Simulation summary

Formula	System	Functional	Result
second transition state in the aqueous oxidation of the Si-Si bond of Si(SiH3)3-SiH3 (a cluster model of silicon) by ClO⁻	3 further explicit waters, etchant at 1 mol/L, multistep oxidation; at this point: Si-O forms, Si-Si breaks and O-Cl breaks	B3LYP-D4/C-PCM	internuclear distance of the scissile Si–Si bond to the leaving group 2.433 Å; magnitude of the unstable-mode frequency 238 cm-1; bond-forming Si–O distance 2.656 Å; angle between the forming bond and the leaving-group bond 42 degrees
second transition state in the aqueous oxidation of the Si-Si bond of SiH2F-SiH3 (a cluster model of silicon) by peracetic acid with HF	3 further explicit waters, etchant at 1 mol/L, its parts already together, multistep oxidation; at this point: Si-O forms, Si-Si breaks, O-O breaks and 3 H transfers	B3LYP-D4/C-PCM	internuclear distance of the scissile Si–Si bond to the leaving group 2.445 Å; magnitude of the unstable-mode frequency 486 cm-1